{"compound": "Ba2Al4Si3Sn", "space_group": "P-4m2", "method": "DFT (PBEsol)", "DOS within ~0.2 eV of EF [states/eV per atom]": 0.371, "Hill-averaged shear modulus GH [GPa]": 21.36, "VRH-averaged elastic modulus E [GPa]": 57.30, "elastic constant C11 [GPa]": 73.83, "elastic constant C12 [GPa]": 61.83, "elastic constant C13 [GPa]": 40.36}
{"compound": "orthorhombic ordered CdS0.5Te0.5", "space_group": "No. 31", "system": "under an applied pressure of 1 GPa", "method": "DFT (PBEsol)", "computed Eg^dir [eV]": 0.378}
{"compound": "orthorhombic AgCuHfSe3", "space_group": "No. 63", "system": "in the InCuHfSe3 lattice", "method": "HSE06 hybrid DFT", "computed Eg^dir [eV]": 0.795}
{"compound": "trigonal YZrAu2Ge2", "space_group": "No. 156", "method": "DFT (PBEsol)", "DOS within ~0.2 eV of EF [states/eV per atom]": 0.562, "Hill-averaged shear modulus GH [GPa]": 44.68, "VRH-averaged elastic modulus E [GPa]": 118.4, "elastic constant C11 [GPa]": 203.3, "elastic constant C12 [GPa]": 101.2, "elastic constant C13 [GPa]": 91.36}